Calculations on the etch step *TiF + *F → TiF2(g) (the Ti is an adatom, and takes F from the terrace) on Ti(0001) bearing 7.6 terrace F per nm² (1.19 nm² cell) with rev-vdW-DF2//r2SCAN+rVV10 (remark: not checked against measurements; its electronic state is in doubt; r2SCAN+rVV10's magnetism here may be an artefact) yield an ETS − E_products(ads) of 0.22 eV.
Calculations on an O atom (bonded to 1 In, 1 Ga and 2 Zn; 3.39 Å from the defect) at an O vacancy holding two H (charge 0; as two H on metals; the missing O was bonded to 1 Ga and 2 Zn; nearest metals Ga at 1.8 Å, Zn at 2.0 Å, Zn at 2.8 Å, In at 2.9 Å and Ga at 3.7 Å) in low-density non-crystalline InGaZnO4 (mass density 4.75 g/cm³) with r²SCAN (remark: not checked against measurements; a learned potential made the glass; with the core hole its sign may differ) yield an initial-state O 1s core-level binding energy shift relative to the O average in the defect-free film of 0.28 eV and an initial-state O 1s core-level binding energy shift relative to the same atom in the defect-free structure of 0.07 eV.